DFT results

## Rb₂HCl (P4/mmm)
WC results
remark: doubtful: it includes the strain energy of another functional's geometry
enthalpy of mixing ΔH_mix from the Fm3̄m end members RbCl and RbH: 27.34 meV/atom